Calculated properties

Si2Cl6 on the clean, siloxane-closed (0001) surface of α-quartz SiO2, coverage 0.70 per nm², intact
functional: HSE06-D3//r²SCAN+rVV10
remark: not checked against measurements
adsorption energy (negative if bound): -0.62 eV